formula, symmetry, lab value, functional, result
Ga2UBr8, C2/m, -, r2SCAN+rVV10, m*_DOS (electrons) 4.6 m_e; CB effective density of states at 300 K 2.5e+20 cm^-3; E(next same-spin CB) − E(lowest CB) 0.04 eV; absolute energy difference between the majority- and minority-spin conduction band edges 0.87 eV; hole DOS effective mass 15 m_e; effective valence band density of states (300 K) 1.4e+21 cm^-3
CuMn2CrO6, P1, -, r2SCAN+U, atomic volume 9.9 Å^3/atom
La₆Pt₅Au, C2/m, -, r2SCAN, visible light transmittance of a 10 nm film 53 %; spectral width of the hyperbolic regime 0.00 eV; interband ε2 averaged over 800–2500 nm 16
BaSrYNbO6, F-43m, -, r2SCAN, m*_DOS (electrons) 3.8 m_e; CB effective density of states at 300 K 1.9e+20 cm^-3; CB1–CB2 separation 0.00 eV; mh* 2.1 m_e; hole DOS effective mass 6.6 m_e; effective valence band density of states (300 K) 4.3e+20 cm^-3
o'-phosphorus pentoxide, Pnma, -, r2SCAN+rVV10, avg. Bader charge (P) 3.89 e; avg. Bader charge (O) -1.55 e
RaCrP₂O₇, P1̄, -, r2SCAN+U, valence-band separation Ev1 − Ev2 within the VBM spin channel 0.01 eV
NaLa2PaN4, Fmm2, -, r2SCAN+SOC, valence-band spin splitting Δv 0.00 meV; k-linear spin-splitting coefficient of the valence band 0.18 eV Å; spin splitting of the conduction band 0.00 meV
clinopyroxene MgGeO3, C2/c, "MgGeO3 (phase not stated): refractive index 1.759 (at 589 nm, greatest principal value)", r2SCAN shifted to the HSE06 gap, refractive index n for 589 nm light polarised at 39° to the c axis 1.76; RI at 589 nm (along b) 1.76; index of refraction at 589 nm along a principal axis tilted 50° from a 1.78